At the r²SCAN level, the Σ77 (8-23)[11-2] symmetric tilt grain boundary in bcc W shows a shortest W-W distance of 2.48 Å.